Ca₂HgO₃ (P3̄m1) / G0W0+BSE / lowest direct exciton binding energy 0.493 eV